DFT results

Calculations on BaNiIn in P-6m2 with DFT-LDA yield a near-Fermi-level density of states (DOS, window half-width ≈ 0.2 eV) of 0.839 states/eV per atom and an average electron speed at the Fermi level of 4.019 10⁵ m/s.

With HLE17, we obtain for Sr2MgBN3 in P4/mmm a hole effective mass (harmonic mean over directions) of 1.011 mₑ.

With r2SCAN+D3(BJ), we obtain for AgBS2 in C2/c, #15 (-3% biaxial strain in the (001) plane, other dimensions held) (remark: doubtful: it relaxed to a cell whose proportions differ from the given one's by over 8%; without LO-TO splitting) a highest-frequency Γ mode without LO–TO splitting of 822 cm⁻¹.

Calculations on LaY4Au in P4/mmm, #123 with SG4 yield a mean atomic volume of 29 Å^3/atom.

With DFT (PBEsol), we obtain for LiAgSO4 in I-4 a lowest zone-center optical phonon frequency (negative if imaginary) of 85.28 cm⁻¹, an orientationally averaged electronic relative permittivity εr,∞ of 2.670, a mean phonon thermal conductivity κph at a temperature of 300 K of 1.159 W m-1 K-1, a basal-plane (⊥ c) lattice thermal conductivity at room temperature of 1.140 W m-1 K-1, a lattice thermal conductivity parallel to c (300 K) of 1.195 W m-1 K-1 and an average lattice thermal conductivity of the isotopically pure crystal at room temperature of 1.159 W m-1 K-1.

Calculations on CsK2BiF6 in R3, #146 with GW (G₀W₀@r2SCAN) yield a calculated minimum direct band gap of 7.780 eV.

Calculations on In3P2 in P-3m1, #164 with r2SCAN meta-GGA yield a mean atomic volume of 25 Å^3/atom.

With HISS+SOC, we obtain for Ca2HgSi in Fm-3m, #225 a mean atomic volume of 25 Å^3/atom.